First-principles data

Q: What does PBEsol give for Ar_Pt at the 60° 1/2⟨110⟩ dislocation in cubic Pt (Fm-3m, No. 225) (Burgers vector b = 1/2⟨110⟩, ξ = ⟨110⟩, glide on (111), linear defect density of 1 per 8.3 Å)?
A: The nearest-neighbor distance of Ar in the bulk is 2.78 Å and the q_Löwdin(Ar), bulk is 0.24 e.